Computed values

zinc-blende indium nitride, (110)-oriented surface, 5.4 Å slab by revTPSS (remark: doubtful: it includes the strain energy of another functional's geometry) → surface energy 1.40 J/m²
Sn1 Te4 W1 (Imma), (110)-oriented surface, 8.4 Å slab by DFT (PBEsol) → calculated band gap Eg 0.00 eV
α-Sr2VO4, (001)-oriented surface, 12.8 Å slab by SevenNet-0 (machine-learned potential) → surface energy 0.60 J/m²
As3 Bi2 Br3 In2 (Cm), two-dimensional structure, layer count 2 by PBE+D3(BJ) → mean nearest-neighbour distance 2.742 Å, separation of the outermost nuclei along the surface normal 17.26 Å, mean interlayer spacing ⟨d⟩ 10.00 Å
Co1 Cu1 Sn2 (P-3m1), neutral Sn_Cu defect, pure-element reservoirs, 36-atom supercell by r2SCAN meta-GGA → E_f 0.66 eV
Pt2PbO4 (P-1), Ag substituting for Pt (site 3 of 4), 1 in 8 by DFT (PBE) → electronic density of states near the Fermi level (within about 0.4 eV) 0.336 states/eV per atom
As1 Ca1 O6 Sb1 (P312), neutral Va_O defect, pure-element reservoirs, 27-atom supercell by DFT (PBE) (remark: doubtful: it includes the strain energy of another functional's geometry) → E_f 2.87 eV
O3 Ta1 W1 (Cm) by PET-MAD-S 1.6 (machine-learned potential) → bulk modulus K 221 GPa
Al1 Ga2 In1 S6 (Cm), two-dimensional structure, 1L by HSE06@PBE → calculated band gap Eg 1.89 eV
Sc2AlInN4 (P2/m) by DFT-LDA (remark: doubtful: it includes the strain energy of another functional's geometry) → formation energy per atom -1.68 eV/atom
C1 Nb1 P1 Ta1 (P-6m2), (11-20)-oriented surface, 8.1 Å slab by DFT (PBEsol) (remark: doubtful: the cells may differ in a second way, such as a distortion that only some of them made, so their differences needn't come from the stated change) → surface energy 0.36 J/m²
Cd1 Mg2 O3 (I4/mmm), neutral Va_Cd defect, 30 atoms per supercell by DFT-LDA (remark: doubtful: the moment doesn't fit the electron count, so bands are partly filled on this k-mesh) → total magnetization of the cell 0.963 μB, maximum site-projected spin moment 0.114 μB
ZrPtGe (F-43m), (110) surface, 8.7 Å film by DFT (PBEsol) → mean nearest-neighbour distance 2.575 Å, distance between the top and bottom atomic planes of the slab 6.522 Å, minimum atomic pair distance r_min 2.520 Å
Al2 As3 In3 P2 (Cm) by DFT (PBEsol) → electron band mass 0.06 m_0
Fe7 Ru1 (P-6m2), Mo_Fe defect (site 3 of 3), on 1 of 21 sublattice sites by r2SCAN meta-GGA (remark: doubtful: the cells may be in different spin or electronic states, so their differences needn't come from the stated change) → substitution energy E_sub -0.68 eV
ordered MgS0.8Te0.2 (I-4m2) by HSE06 hybrid DFT → calculated direct gap Eg,dir 2.889 eV